DFT results

Task: estimate the r²SCAN result for hexagonal InY3N (P6_3/mmc).
Answer: magnetic moment on the yttrium atom 0.10 μ_B and magnetic moment on the indium atom -0.06 μ_B

Q: What does HSE06 give for Sr3CeNp2N6 (C2/m)?
A: The calculated energy band gap is 1.2 eV.

Task: estimate the r2SCAN+rVV10 result for α-SnSe (Pnma).
Answer: V_zz(Sn) -11.5 ×10²¹ V/m², EFG asymmetry parameter η at the Sn site 0.32, V_zz(Se) -7.29 ×10²¹ V/m² and EFG asymmetry parameter η at the Se site 0.02

Q: What does HSE06 give for rhombohedral PaTlF6 (R-3m)?
A: The calculated lowest direct bandgap is 4.72 eV, the calculated E_g (with SOC) is 4.66 eV and the calculated minimum direct band gap with spin-orbit coupling is 4.67 eV.